Computed values

Experimentally, PbSe (rocksalt, Fm-3m) at ambient pressure has a smallest direct gap of 0.29 eV (300 K, direct). According to DFT-HSE06, rock-salt PbSe (space group Fm-3m) (at 4 GPa) has a calculated Eg (direct) of 0.507 eV.